Simulation summary

According to ωB97X-D3(BJ), gaseous La(iPrCp)2⁻ (singlet, anion of: bis(isopropylcyclopentadienyl)lanthanum) (remark: a ground state's spin is unsure) has a zero-point vibrational energy of 9.160 eV. According to ωB97X-D3(BJ), gaseous TiCl(OH)3 (name: chlorotrihydroxotitanium) has a zero-point vibrational energy of 1.092 eV, a lowest harmonic vibrational wavenumber of 152 cm^-1 and a highest harmonic vibrational frequency of 3936 cm^-1. At the ωB97X-D3(BJ) level, gaseous Te(SH) (name: (sulfanyl)tellurium) shows a zero-point vibrational energy of 0.245 eV. At the ωB97X-D3(BJ) level, gaseous GaCl2(NEtMe)⁺ (doublet, cation of: dichloro(ethylmethylamido)gallium) shows a zero-point vibrational energy of 3.074 eV.